Calculated properties

r2SCAN meta-GGA predicts that the (102) surface of Zn2TeS (I-42d) has a γ_surf of 0.4 J/m².